DFT results

Within r2SCAN meta-GGA, La3Ni2In4 (C2/m, #12) is found to have an interband ε2 (0.5 eV) of 49, an interband ε2 (0.75 eV) of 40, an interband ε2 (1 eV) of 36, an interband ε2 (1.25 eV) of 27, an interband ε2 (1.5 eV) of 23 and an interband ε2 (2 eV) of 22. Within r2SCAN meta-GGA, MgZn2Ga7 (Cmmm, #65) is found to have an interband ε2 (3 eV) of 12 and an interband ε2 (5 eV) of 2.4. Within r2SCAN meta-GGA, Zn6Ga (R-3) is found to have an interband ε2 (0.5 eV) of 88, an interband ε2 (0.75 eV) of 87, an interband ε2 (1 eV) of 78, an interband ε2 (1.25 eV) of 60, an interband ε2 (1.5 eV) of 55 and an interband ε2 (2 eV) of 40. Ti6In2C (Fm-3m, #225) was studied in r2SCAN meta-GGA, where its interband ε2 (3 eV) equals 13 and its interband ε2 (5 eV) equals 5.4. Hf2RhGe (P21/m, #11) was studied in r2SCAN meta-GGA, where its interband ε2 (0.5 eV) equals 66, its interband ε2 (0.75 eV) equals 41, its interband ε2 (1 eV) equals 32, its interband ε2 (1.25 eV) equals 26, its interband ε2 (1.5 eV) equals 19 and its interband ε2 (2 eV) equals 18. Within r2SCAN meta-GGA, Y6PtAu5 (Immm) is found to have an interband ε2 (3 eV) of 6.4 and an interband ε2 (5 eV) of 8.1. Within r2SCAN meta-GGA, LaMg3Sn2 (C2/m, #12) is found to have an interband ε2 (0.5 eV) of 57, an interband ε2 (0.75 eV) of 41, an interband ε2 (1 eV) of 25, an interband ε2 (1.25 eV) of 23, an interband ε2 (1.5 eV) of 24 and an interband ε2 (2 eV) of 22. FrHPo (Amm2, #38) was studied in r2SCAN+rVV10, where its interband ε2 (3 eV) equals 0.20 and its interband ε2 (5 eV) equals 4.0. WCrFeAl (F-43m, #216) was studied in r2SCAN meta-GGA, where its interband ε2 (0.5 eV) equals 54, its interband ε2 (0.75 eV) equals 38, its interband ε2 (1 eV) equals 30, its interband ε2 (1.25 eV) equals 23, its interband ε2 (1.5 eV) equals 26 and its interband ε2 (2 eV) equals 30. La2Rh4Ge3P (P-4m2) was studied in r2SCAN meta-GGA, where its interband ε2 (0.5 eV) equals 63, its interband ε2 (0.75 eV) equals 39, its interband ε2 (1 eV) equals 34, its interband ε2 (1.25 eV) equals 29, its interband ε2 (1.5 eV) equals 19 and its interband ε2 (2 eV) equals 11. Within r2SCAN meta-GGA, RhInSn2 (Cmcm) is found to have an interband ε2 (3 eV) of 20 and an interband ε2 (5 eV) of 9.1. HfTaGa (Ima2) was studied in r2SCAN meta-GGA, where its interband ε2 (0.5 eV) equals 53, its interband ε2 (0.75 eV) equals 34, its interband ε2 (1 eV) equals 32, its interband ε2 (1.25 eV) equals 29, its interband ε2 (1.5 eV) equals 23 and its interband ε2 (2 eV) equals 19. Within r2SCAN meta-GGA, NiCu5Zn6 (Cmmm, #65) is found to have an interband ε2 (0.5 eV) of 56, an interband ε2 (0.75 eV) of 15, an interband ε2 (1 eV) of 7.6, an interband ε2 (1.25 eV) of 4.8, an interband ε2 (1.5 eV) of 4.0 and an interband ε2 (2 eV) of 6.7. Within r2SCAN meta-GGA, TaNbNi (Fddd, #70) is found to have an interband ε2 (3 eV) of 17 and an interband ε2 (5 eV) of 13. Within r2SCAN meta-GGA, Ba2MgZn3Al4 (P-4m2, #115) is found to have an interband ε2 (3 eV) of 14 and an interband ε2 (5 eV) of 4.1. V6MnAl (Pm-3, #200) was studied in r2SCAN meta-GGA, where its interband ε2 (0.5 eV) equals 107, its interband ε2 (0.75 eV) equals 91, its interband ε2 (1 eV) equals 68, its interband ε2 (1.25 eV) equals 57, its interband ε2 (1.5 eV) equals 47 and its interband ε2 (2 eV) equals 28.